1. Fr2MnI2Cl4 in I4/mmm, +1% biaxial strain in the (001) plane, other dimensions held: HSE calculated energy gap 1.09 eV